Q: What does binary-encounter-Bethe (BEB) theory on G0W0 levels//ωB97X-D3(BJ) give for gaseous LaI2 (name: lanthanum diiodide) (remark: not checked against measurements)?
A: The total electron-impact ionization cross section at 8 eV is 0.741 Å², the total electron-impact ionization cross section at 10 eV is 1.73 Å², the total electron-impact ionization cross section at 12 eV is 4.74 Å², the total electron-impact ionization cross section at 15 eV is 8.61 Å², the total electron-impact ionization cross section at 20 eV is 12.8 Å² and the total electron-impact ionization cross section at 30 eV is 17.1 Å².

Q: What does binary-encounter-Bethe (BEB) theory on G0W0 levels//ωB97X-D3(BJ) give for gaseous Cr(CO)5(NCMe) (name: (acetonitrile)pentacarbonylchromium) (remark: not checked against measurements)?
A: The total electron-impact ionization cross section at 8 eV is 0.292 Å², the total electron-impact ionization cross section at 10 eV is 1.07 Å², the total electron-impact ionization cross section at 12 eV is 1.77 Å², the total electron-impact ionization cross section at 15 eV is 3.09 Å², the total electron-impact ionization cross section at 20 eV is 7.97 Å² and the total electron-impact ionization cross section at 30 eV is 16.2 Å².

Task: estimate the binary-encounter-Bethe (BEB) theory on G0W0 levels//ωB97X-D3(BJ) result for gaseous W(CO)2(NO) (name: dicarbonyl(nitrosyl)tungsten) (remark: not checked against measurements).
Answer: total electron-impact ionization cross section at 8 eV 0.121 Å², total electron-impact ionization cross section at 10 eV 1.02 Å², total electron-impact ionization cross section at 12 eV 2.11 Å², total electron-impact ionization cross section at 15 eV 3.49 Å², total electron-impact ionization cross section at 20 eV 6.64 Å² and total electron-impact ionization cross section at 30 eV 11.2 Å²

Task: estimate the binary-encounter-Bethe (BEB) theory on G0W0 levels//ωB97X-D3(BJ) result for gaseous MoO(NMe2) (name: (dimethylamido)oxomolybdenum) (remark: not checked against measurements).
Answer: total electron-impact ionization cross section at 8 eV 0.0783 Å², total electron-impact ionization cross section at 10 eV 0.677 Å², total electron-impact ionization cross section at 12 eV 1.53 Å², total electron-impact ionization cross section at 15 eV 3.30 Å², total electron-impact ionization cross section at 20 eV 6.61 Å² and total electron-impact ionization cross section at 30 eV 11.2 Å²

Task: estimate the binary-encounter-Bethe (BEB) theory on G0W0 levels//ωB97X-D3(BJ) result for gaseous MoH (name: molybdenum monohydride) (remark: not checked against measurements).
Answer: total electron-impact ionization cross section at 8 eV 0.0571 Å², total electron-impact ionization cross section at 10 eV 0.815 Å², total electron-impact ionization cross section at 12 eV 1.95 Å², total electron-impact ionization cross section at 15 eV 3.43 Å², total electron-impact ionization cross section at 20 eV 5.14 Å² and total electron-impact ionization cross section at 30 eV 6.83 Å²

Task: estimate the binary-encounter-Bethe (BEB) theory on Hartree-Fock orbitals with an ωB97M-V threshold result for gaseous Cu(nacnac)(NCMe) (name: (acetonitrile)(N,N'-dimethyl-2,4-pentanediiminato)copper) (remark: not checked against measurements).
Answer: total electron-impact ionization cross section at 8 eV 0.485 Å², total electron-impact ionization cross section at 10 eV 1.18 Å², total electron-impact ionization cross section at 12 eV 2.02 Å², total electron-impact ionization cross section at 15 eV 3.91 Å², total electron-impact ionization cross section at 20 eV 9.03 Å² and total electron-impact ionization cross section at 30 eV 17.6 Å²

Task: estimate the binary-encounter-Bethe (BEB) theory on Hartree-Fock orbitals with an ωB97M-V threshold result for gaseous TiCp2Cl (name: chlorobis(cyclopentadienyl)titanium) (remark: not checked against measurements).
Answer: total electron-impact ionization cross section at 8 eV 0.0897 Å², total electron-impact ionization cross section at 10 eV 0.674 Å² and total electron-impact ionization cross section at 12 eV 2.24 Å²

Task: estimate the binary-encounter-Bethe (BEB) theory on G0W0 levels//ωB97X-D3(BJ) result for gaseous W(CO)5(PH3) (name: pentacarbonyl(phosphine)tungsten) (remark: not checked against measurements).
Answer: total electron-impact ionization cross section at 8 eV 0.0888 Å², total electron-impact ionization cross section at 10 eV 1.30 Å², total electron-impact ionization cross section at 12 eV 2.45 Å², total electron-impact ionization cross section at 15 eV 4.30 Å², total electron-impact ionization cross section at 20 eV 9.52 Å² and total electron-impact ionization cross section at 30 eV 17.6 Å²

Q: What does binary-encounter-Bethe (BEB) theory on G0W0 levels//ωB97X-D3(BJ) give for gaseous Fe(iPr-amd)2 (name: bis(N,N'-diisopropylacetamidinato)iron) (remark: not checked against measurements)?
A: The total electron-impact ionization cross section at 8 eV is 0.356 Å², the total electron-impact ionization cross section at 10 eV is 1.48 Å², the total electron-impact ionization cross section at 12 eV is 3.26 Å², the total electron-impact ionization cross section at 15 eV is 9.17 Å², the total electron-impact ionization cross section at 20 eV is 22.1 Å² and the total electron-impact ionization cross section at 30 eV is 40.9 Å².

Task: estimate the binary-encounter-Bethe (BEB) theory on Hartree-Fock orbitals with an ωB97M-V threshold result for gaseous CoCp(NH3) (name: ammine(cyclopentadienyl)cobalt) (remark: not checked against measurements).
Answer: total electron-impact ionization cross section at 8 eV 0.477 Å², total electron-impact ionization cross section at 10 eV 1.46 Å² and total electron-impact ionization cross section at 12 eV 2.41 Å²

Task: estimate the binary-encounter-Bethe (BEB) theory on G0W0 levels//ωB97X-D3(BJ) result for gaseous GaMe(nPr) (name: methyl(propyl)gallium) (remark: not checked against measurements).
Answer: total electron-impact ionization cross section at 8 eV 0.184 Å², total electron-impact ionization cross section at 10 eV 0.610 Å², total electron-impact ionization cross section at 12 eV 1.19 Å², total electron-impact ionization cross section at 15 eV 2.92 Å², total electron-impact ionization cross section at 20 eV 6.55 Å² and total electron-impact ionization cross section at 30 eV 11.5 Å²

Task: estimate the binary-encounter-Bethe (BEB) theory on G0W0 levels//ωB97X-D3(BJ) result for gaseous Cu(nacnac)(PF3) (name: (N,N'-dimethyl-2,4-pentanediiminato)(trifluorophosphine)copper) (remark: not checked against measurements).
Answer: total electron-impact ionization cross section at 8 eV 0.269 Å², total electron-impact ionization cross section at 10 eV 1.05 Å², total electron-impact ionization cross section at 12 eV 2.17 Å², total electron-impact ionization cross section at 15 eV 4.58 Å², total electron-impact ionization cross section at 20 eV 10.6 Å² and total electron-impact ionization cross section at 30 eV 20.4 Å²

Q: What does binary-encounter-Bethe (BEB) theory on G0W0 levels//ωB97X-D3(BJ) give for gaseous SiMe2(OSiMe3) (name: dimethyl(trimethylsiloxo)silicon) (remark: not checked against measurements)?
A: The total electron-impact ionization cross section at 8 eV is 0.0870 Å², the total electron-impact ionization cross section at 10 eV is 0.412 Å², the total electron-impact ionization cross section at 12 eV is 1.11 Å², the total electron-impact ionization cross section at 15 eV is 3.34 Å², the total electron-impact ionization cross section at 20 eV is 9.20 Å² and the total electron-impact ionization cross section at 30 eV is 17.2 Å².

Q: What does binary-encounter-Bethe (BEB) theory on G0W0 levels//ωB97X-D3(BJ) give for gaseous Mo(CO)2(N2) (name: dicarbonyl(dinitrogen)molybdenum) (remark: not checked against measurements)?
A: The total electron-impact ionization cross section at 8 eV is 0.171 Å², the total electron-impact ionization cross section at 10 eV is 1.31 Å², the total electron-impact ionization cross section at 12 eV is 2.35 Å², the total electron-impact ionization cross section at 15 eV is 3.78 Å², the total electron-impact ionization cross section at 20 eV is 7.04 Å² and the total electron-impact ionization cross section at 30 eV is 11.7 Å².

Q: What does binary-encounter-Bethe (BEB) theory on G0W0 levels//ωB97X-D3(BJ) give for gaseous MnBr (name: manganese monobromide) (remark: not checked against measurements)?
A: The total electron-impact ionization cross section at 8 eV is 0.00923 Å², the total electron-impact ionization cross section at 10 eV is 0.341 Å², the total electron-impact ionization cross section at 12 eV is 1.25 Å², the total electron-impact ionization cross section at 15 eV is 2.80 Å², the total electron-impact ionization cross section at 20 eV is 4.84 Å² and the total electron-impact ionization cross section at 30 eV is 7.12 Å².

Q: What does binary-encounter-Bethe (BEB) theory on Hartree-Fock orbitals with an ωB97M-V threshold give for gaseous CoF(iPr-amd) (name: (N,N'-diisopropylacetamidinato)fluorocobalt) (remark: not checked against measurements; its ionization threshold is unsure)?
A: The total electron-impact ionization cross section at 8 eV is 0.00962 Å², the total electron-impact ionization cross section at 10 eV is 0.248 Å², the total electron-impact ionization cross section at 12 eV is 0.648 Å², the total electron-impact ionization cross section at 15 eV is 2.17 Å², the total electron-impact ionization cross section at 20 eV is 7.24 Å² and the total electron-impact ionization cross section at 30 eV is 15.7 Å².

Task: estimate the binary-encounter-Bethe (BEB) theory on Hartree-Fock orbitals with an ωB97M-V threshold result for gaseous RuCpMe(CO) (name: carbonyl(cyclopentadienyl)(methyl)ruthenium) (remark: not checked against measurements).
Answer: total electron-impact ionization cross section at 8 eV 0.0654 Å² and total electron-impact ionization cross section at 10 eV 0.674 Å²

Q: What does binary-encounter-Bethe (BEB) theory on Hartree-Fock orbitals with an ωB97M-V threshold give for gaseous Co(CO)(NO) (name: carbonyl(nitrosyl)cobalt) (remark: not checked against measurements; its ionization threshold is unsure; Hartree-Fock's electronic state differs from DFT's, so it's rougher; spin-contaminated)?
A: The total electron-impact ionization cross section at 8 eV is 0.0161 Å², the total electron-impact ionization cross section at 10 eV is 0.245 Å², the total electron-impact ionization cross section at 12 eV is 0.625 Å² and the total electron-impact ionization cross section at 15 eV is 1.16 Å².

Q: What does binary-encounter-Bethe (BEB) theory on G0W0 levels//ωB97X-D3(BJ) give for gaseous HfEtCl2 (name: dichloro(ethyl)hafnium) (remark: not checked against measurements)?
A: The total electron-impact ionization cross section at 8 eV is 0.0683 Å², the total electron-impact ionization cross section at 10 eV is 0.391 Å², the total electron-impact ionization cross section at 12 eV is 0.934 Å², the total electron-impact ionization cross section at 15 eV is 3.35 Å², the total electron-impact ionization cross section at 20 eV is 7.74 Å² and the total electron-impact ionization cross section at 30 eV is 13.3 Å².

Q: What does binary-encounter-Bethe (BEB) theory on G0W0 levels//ωB97X-D3(BJ) give for gaseous BaO (name: barium monoxide) (remark: not checked against measurements; too low, as an outer core shell is left out)?
A: The total electron-impact ionization cross section at 8 eV is 1.76 Å², the total electron-impact ionization cross section at 10 eV is 3.42 Å², the total electron-impact ionization cross section at 12 eV is 4.76 Å², the total electron-impact ionization cross section at 15 eV is 6.28 Å², the total electron-impact ionization cross section at 20 eV is 7.92 Å² and the total electron-impact ionization cross section at 30 eV is 9.58 Å².

Task: estimate the binary-encounter-Bethe (BEB) theory on Hartree-Fock orbitals with an ωB97M-V threshold result for gaseous MnCp(CO)(NCMe) (name: (acetonitrile)(carbonyl)(cyclopentadienyl)manganese) (remark: not checked against measurements; a ground state's spin is unsure).
Answer: total electron-impact ionization cross section at 8 eV 0.424 Å², total electron-impact ionization cross section at 10 eV 1.27 Å², total electron-impact ionization cross section at 12 eV 2.30 Å², total electron-impact ionization cross section at 15 eV 3.95 Å², total electron-impact ionization cross section at 20 eV 7.98 Å² and total electron-impact ionization cross section at 30 eV 14.8 Å²

Q: What does binary-encounter-Bethe (BEB) theory on Hartree-Fock orbitals with an ωB97M-V threshold give for gaseous Ni(CO)2(NCMe) (name: (acetonitrile)dicarbonylnickel) (remark: not checked against measurements; its ionization threshold is unsure)?
A: The total electron-impact ionization cross section at 8 eV is 0.00588 Å², the total electron-impact ionization cross section at 10 eV is 0.290 Å², the total electron-impact ionization cross section at 12 eV is 0.621 Å², the total electron-impact ionization cross section at 15 eV is 1.32 Å², the total electron-impact ionization cross section at 20 eV is 3.22 Å² and the total electron-impact ionization cross section at 30 eV is 7.32 Å².

Task: estimate the binary-encounter-Bethe (BEB) theory on G0W0 levels//ωB97X-D3(BJ) result for gaseous In(tBu)3 (name: tris(tert-butyl)indium) (remark: not checked against measurements).
Answer: total electron-impact ionization cross section at 8 eV 0.0731 Å², total electron-impact ionization cross section at 10 eV 0.973 Å², total electron-impact ionization cross section at 12 eV 2.15 Å², total electron-impact ionization cross section at 15 eV 6.29 Å², total electron-impact ionization cross section at 20 eV 15.7 Å² and total electron-impact ionization cross section at 30 eV 29.0 Å²